| Compound | Space group | Theory | Plasma frequency [eV] | Rms Fermi velocity [×10⁵ m/s] | Resistivity times mean free path [×10⁻¹⁶ Ω m²] | Lowest plasma frequency [eV] | Highest plasma frequency [eV] | Resistivity times mean free path along best axis [×10⁻¹⁶ Ω m²] |
|---|---|---|---|---|---|---|---|---|
| Ta3W | R-3m | DFT (r2SCAN) | 7.97 | 6.63 | 5.49 | 7.61 | 8.14 | 5.32 |
| rhombohedral cesium ruthenium oxide CsRu2O8 | No. 166 | DFT (r2SCAN) | 0.77 | 0.80 | 71.4 | 0.74 | 0.82 | 60.1 |
| Ca6Au5 | Immm | DFT (r2SCAN) | 3.88 | 4.53 | 16.5 | 3.24 | 4.70 | 13.0 |
| orthorhombic Zn-Ga-Sn compound Zn2Ga5Sn | No. 71 | DFT (r2SCAN) | 7.89 | 11.2 | 9.38 | 7.44 | 8.34 | 8.70 |